First-principles data

With r2SCAN+rVV10, we obtain for a top Cr atom (originally bonded to 5 F) carrying 2 acac (the surface has 2 F fewer) on CrF3(01-12) at its fivefold site (1.27 nm² cell) (remark: a state may be metastable; crowded by its periodic images) a q_Bader(Cr) of 2.05 e, a total ligand charge by Bader partitioning of -0.93 e, a Cr atom outward displacement of 0.20 Å, a bond length from the Cr atom to its nearest bonded surface atom of 1.87 Å and a number of surface bonds retained by the Cr atom of 4.